{"formula": "reaction 3 Al(C2H5)3(g) + Ni(CH2CHCH2)2(g) → NiAl(s) + 2 Al(CH2CHCH2)(C2H5)2(g) + 5 C2H4(g) + 5/2 H2(g)", "xc": "r²SCAN+rVV10//rev-vdW-DF2", "remark": "this method missed its lab check, putting depositions too far uphill", "electronic reaction energy [eV]": 2.61, "reaction free energy with each gas at 1 bar (200 °C) [eV]": -1.35, "reaction free energy with each gas at 1 bar (300 °C) [eV]": -2.05, "reaction free energy with each gas at 1 bar (400 °C) [eV]": -2.73}
{"formula": "SiMe3Cl adsorbed on bare ZrN(100)", "case": "coverage 0.73 per nm², intact", "xc": "r²SCAN+rVV10", "remark": "the program warned about an electronic state; at best metastable, as a reacted form is lower in r2SCAN+rVV10", "shortest bond from adsorbate Cl to surface Zr [Å]": 2.88, "largest change in Si-Cl bond length on adsorption [Å]": 0.034}
{"formula": "clean Al(100) + 9.4 F/nm²", "case": "recoil ejection of F from the surface, 8.417 eV F recoil perpendicular to and away from the surface, outermost site, 1 F–Al surface bond, cell area 1.27 nm², 0 K, one run", "xc": "r²SCAN molecular dynamics", "kinetic energy of the F along the normal (at 6.05 fs) [eV]": 6.67, "kinetic energy of the F along the normal (at 13.16 fs) [eV]": 4.44, "kinetic energy of the F along the normal (at 20.34 fs) [eV]": 2.98, "kinetic energy of the F along the normal (at 31.04 fs) [eV]": 1.83, "kinetic energy of the F along the normal (at 44.13 fs) [eV]": 1.26}
{"formula": "gaseous PH2(NCO)", "case": "name: (isocyanato)phosphine", "xc": "G0W0@ωB97X-D3(BJ)//ωB97X-D3(BJ)", "binding energy of occupied level 1 (counted from the highest, with levels of like energy grouped) [eV]": 10.1, "binding energy of occupied level 2 (counted from the highest, with levels of like energy grouped) [eV]": 11.4, "binding energy of occupied level 3 (counted from the highest, with levels of like energy grouped) [eV]": 13.0, "binding energy of occupied level 4 (counted from the highest, with levels of like energy grouped) [eV]": 14.5, "binding energy of occupied level 5 (counted from the highest, with levels of like energy grouped) [eV]": 16.1, "binding energy of occupied level 6 (counted from the highest, with levels of like energy grouped) [eV]": 16.3}
{"formula": "4H-silicon carbide", "case": "Mg-P pair (Mg(Si)–P(C)), S = 1/2 defect in 4H, Q = 0, occupying C_k and Si_k, ~Cs symmetry", "xc": "HSE06", "net spin on all the C atoms [electrons]": 0.87, "net spin on all the Mg atoms [electrons]": 0.05, "net spin on all the P atoms [electrons]": 0.04, "net spin on all the Si atoms [electrons]": 0.04}
{"formula": "InGaZnO4 (IGZO)", "sg": "P2/m, No. 10", "case": "Li-Li pair (Li(Zn)–Li(Zn)), cation-ordered structure, total magnetic moment 1 μB for q = -1 and 0 μB for q = -2", "xc": "DD-r²SCAN", "remark": "the pair isn't bound at some charges", "mass-weighted displacement ΔQ between the charge states (-1/-2) [amu^½ Å]": 4.74, "largest displacement of an atom between the charge states (-1/-2) [Å]": 0.35}
{"formula": "RuO3* → RuO2* + O* on Al/Ru-terminated RuAl(110)", "xc": "RPBE//rev-vdW-DF2", "remark": "this method puts whole depositions too far uphill", "reaction energy (each species adsorbed separately) [eV]": -0.35}
{"formula": "clean Ru(0001) single-crystal surface", "case": "ordered monolayer of the phosphonic acid C7H9O3P (R-PO(OH)2 → RPO3H* + ½ H2, R = benzyl), packing density 3.17 molecules/nm², 1 per supercell", "xc": "rev-vdW-DF2", "remark": "this kind of calculation missed its lab check; such tilts were far too large", "tilt of the tails from the surface normal [degrees]": 70}
{"formula": "diamond cubic Si", "sg": "Fd-3m", "case": "Zn on Si's site next to interstitial F, net spin 2 μB at charge +1 and 1 μB at charge 0", "xc": "r2SCAN", "remark": "the spin is unsure; one charge would lose its carrier to a band; from an extrapolated curve; such values missed their lab check", "relaxation energy (charge +1, from the geometry of charge 0) [eV]": 0.05, "Huang Rhys factor (charge +1, from the geometry of charge 0)": 4.4}
{"formula": "m-zirconia", "case": "Mg-Nb pair (Mg(Zr)–Nb(Zr)), charge -2, spin 1/2, about C1 symmetry, nucleus: Zr with 7 O at 2.06 to 2.28 Å, 3.44 Å from the atom with the most spin", "xc": "HSE06", "remark": "hardly checked against measurements for such a metal; the isotropic part is numerically unsure by about 3 MHz; the isotropic part lacks core polarization", "principal ⁹¹Zr hyperfine value (smallest in size) [MHz]": -10.0, "principal ⁹¹Zr hyperfine value (middle in size) [MHz]": -11.0, "principal ⁹¹Zr hyperfine value (largest in size) [MHz]": -12.0}
{"formula": "zinc-blende GaP", "sg": "F-43m", "case": "N on P's site next to interstitial H, charge +1, C3v symmetry, local vibrational mode: the 3rd highest of 4, 2-fold degenerate", "xc": "RPBE at r²SCAN's lattice", "harmonic wavenumber (64-site cell, one k-point) [cm-1]": 446}
{"formula": "the reaction BHOC(CH3)(CHC(CH3)(O))* → BOC(CH3)(CHC(CH3)(O))* + H* on Ir(100)", "xc": "RPBE//rev-vdW-DF2", "remark": "not checked against measurements", "reaction energy (each species adsorbed separately) [eV]": -1.06}
{"formula": "reaction Ni(dmap)2* → Ni(CH3N(CH3)CHCH(CH3)O)(dmap)* + H* on Ni/Si-terminated NiSi(111) precovered with 2.6 H per nm²", "case": "1.54 nm² cell, dmap: 1-dimethylamino-2-propoxide", "xc": "RPBE//rev-vdW-DF2", "remark": "further bonds break past the saddle", "activation barrier from the adsorbed reactant [eV]": 2.29, "energy of the transition state relative to the gas-phase reactant [eV]": 0.41}
{"formula": "exit-channel complex of the protolysis Al(CH3)2Cl(g) + H2O2(g) → Al(CH3)(OOH)Cl(g) + CH4(g)", "case": "singlet spin state", "xc": "r²SCAN-D4//ωB97X-D3(BJ)", "remark": "not checked against measurements", "enthalpy at 298 K relative to the separated reactants [kJ/mol]": -164.8}
{"formula": "Ge(111) surface with each topmost Ge atom bonded to one H atom", "case": "etch step (*Ge)GeHCl2 → *GeH + GeCl2(g) (GeCl2 leaving), supercell cross-section 1.25 nm²", "xc": "HSE06-D3(BJ)//r²SCAN+rVV10", "remark": "r2SCAN+rVV10 missed its lab check on barriers", "activation barrier [eV]": 1.73}
{"formula": "CoSi2 (cobalt disilicide)", "sg": "Fm-3m, No. 225", "case": "random distribution of Al on the Si sublattice, Si-site fraction 4%, overall site fraction 2.9/100", "xc": "PBEsol", "root-mean-square displacement of the atoms from their lattice sites [Å]": 0.03, "largest principal strain against the perfect crystal at equal volume (in any cell, uncertain by up to 2 points) [%]": 0.3}
{"formula": "SiO2 on Si(001) (model 2)", "case": "O atom (bonded to 2 Si at 1.64 to 1.65 Å with an angle of 163°; 3.8 Å from the defect's centre; 2.4 Å into the amorphous SiO2 from the other interface) at interstitial H (charge +1; 5.4 Å into the amorphous SiO2 from the interface) in a stack", "xc": "HSE06 ΔSCF", "remark": "atoms' shifts narrowly missed their lab check; one small model of the interface", "core-level O 1s binding-energy shift (relative to the same atom without the defect) [eV]": 0.63}
{"formula": "clean Ag(111) single-crystal surface", "case": "ordered monolayer of the alkyne C12H5F17 (R-C≡CH → RCC* + ½ H2, R = 1H,1H,2H,2H-perfluorodecyl)", "xc": "r²SCAN+rVV10 on rev-vdW-DF2 geometries", "remark": "this kind of calculation missed its lab check", "packing density with the lowest energy per molecule (out of 2.32, 2.78 and 3.47) [molecules/nm²]": 3.47}
{"formula": "amorphous In-Ga-O with In:Ga = 3:1", "case": "O atom (bonded to 4 In; 3.46 Å from the defect) at an O vacancy holding one H (charge +1; as H on metal; the missing O was bonded to 3 In and 1 Ga; nearest metals Ga at 2.0 Å, In at 2.1 Å, In at 2.2 Å, In at 2.4 Å and In at 3.6 Å)", "xc": "HSE06 on r²SCAN geometries", "remark": "such values missed their lab check; a learned potential made the glass", "quadrupole coupling C_Q of ¹⁷O [MHz]": -1.88}
{"formula": "the gas-phase silylation RuOF4 + SiHCl3 → RuO(SiCl3)F3 + HF", "xc": "transition-state theory with Eckart tunneling on r²SCAN-D4//ωB97X-D3(BJ)", "remark": "not checked against measurements", "log10 of the rate constant in cm³ molecule⁻¹ s⁻¹ (100 °C, high-pressure limit)": -30.6, "log10 of the rate constant in cm³ molecule⁻¹ s⁻¹ (200 °C, high-pressure limit)": -27.3, "log10 of the rate constant in cm³ molecule⁻¹ s⁻¹ (300 °C, high-pressure limit)": -25.1, "log10 of the rate constant in cm³ molecule⁻¹ s⁻¹ (400 °C, high-pressure limit)": -23.5}
{"formula": "intermediate in the aqueous cleavage of the Si-C bond of Si(OH)3-CH3 (a cluster model of a low-k organosilicate) by water", "case": "6 further explicit waters, in pure water, dissociative path; at this point: with the bond broken and nothing in its place", "xc": "B3LYP-D4/C-PCM", "Si-C distance (bond to the leaving group) [Å]": 3.171}
{"formula": "Si2N2O", "sg": "Cmc21", "case": "Sc on Si's site, charge 0, spin 1/2, about C1 symmetry, nucleus: N with 2 Si at 1.75 Å and 1 Sc at 2.19 Å, with the most spin", "xc": "r²SCAN on HSE06 geometries", "quadrupole coupling eQVzz/h of ¹⁴N [MHz]": 4.41, "net spin on the atom (in its Voronoi cell) [electrons]": 0.724}
{"formula": "water attack on the Si-O bond of the PSG model cluster SiF3-OPO(OH)2, aided by H3PO4, in aqueous solution, cleaving that bond", "case": "3 additional explicit water molecules, 1 M etchant, associative mechanism", "xc": "LC-ωPBE-D3(BJ)/SMD//B3LYP-D4", "remark": "this method missed its lab check; the change with temperature is unreliable", "log10 of the Eyring rate per bond in s⁻¹ (80 °C, 1 mol/L of etchant)": 5.7, "log10 of the Eyring rate per bond in s⁻¹ (160 °C, 1 mol/L of etchant)": 6.9}
{"formula": "V_O + 2 H near the a-La2O3/a-SiO2 interface", "case": "0.5 Å from interface 1 on the amorphous La2O3 side", "xc": "HISS", "remark": "one site in one model; includes a wider rearrangement of the stack; its depth differs with its charge; the same calculation in HSE06 missed its lab check", "transition level above valence band of amorphous La2O3 (+2/0) [eV]": 3.78}